Simulation summary

We ran r2SCAN+rVV10 on a free-standing (011) film of 8 cation layers cut from polar orthorhombic (Pca21) HfO2 (polar axis c, at +1.5% biaxial strain, bare) (remark: this method missed its lab check; it may have no barrier to the lower form; only metastable) and found that its Δd_1,2/d_bulk (cation layers counted from the positive-polarization face) is -26.5 %, its Δd_2,3/d_bulk (cation layers counted from the positive-polarization face) is 16.7 %, its Δd_3,4/d_bulk (cation layers counted from the positive-polarization face) is -6.3 %, its Δd_4,5/d_bulk (cation layers counted from the positive-polarization face) is 15.9 %, its Δd_5,6/d_bulk (cation layers counted from the positive-polarization face) is -17.4 % and its Δd_6,7/d_bulk (cation layers counted from the positive-polarization face) is 17.4 %.

We ran r2SCAN+rVV10 on a free-standing Hf0.5Zr0.5O2 slab (parent phase: tetragonal P42/nmc, orientation: (101), cation layers: 6) (clean (1×2) surface unit cell, Hf planes alternating with Zr planes, indexed to a 3.6 × 3.6 × 5.2 Å bulk cell) (remark: this method missed its lab check) and found that its relaxation of the metal-layer spacing d_1,2 compared with the bulk crystal (first layer on the side with the higher vacuum energy level) is -1.5 %, its relaxation of the metal-layer spacing d_2,3 compared with the bulk crystal (first layer on the side with the higher vacuum energy level) is -0.2 %, its relaxation of the metal-layer spacing d_3,4 compared with the bulk crystal (first layer on the side with the higher vacuum energy level) is -0.2 %, its relaxation of the metal-layer spacing d_4,5 compared with the bulk crystal (first layer on the side with the higher vacuum energy level) is 0.1 % and its relaxation of the metal-layer spacing d_5,6 compared with the bulk crystal (first layer on the side with the higher vacuum energy level) is -1.4 %.